DFT results

Q: What does r2SCAN+D3(BJ) give for C18H10Se4 [P-1, triclinic] (remark: without LO-TO splitting)?
A: The highest optical phonon frequency at Γ is 3203 cm⁻¹.

Q: What does MACE-MPA-0 (machine-learned potential) give for AlRhTa4 [I422, tetragonal] (remark: without LO-TO splitting)?
A: The highest optical phonon frequency at Γ is 359 cm⁻¹.

Q: What does PBEsol give for Ba4CuAuSb2 [P4/mmm] (remark: without LO-TO splitting)?
A: The highest optical phonon frequency at Γ is 113 cm⁻¹.

Task: estimate the AM05 result for Bi2MgSn2 [R-3m, rhombohedral] (remark: without LO-TO splitting).
Answer: highest optical phonon frequency at Γ 163 cm⁻¹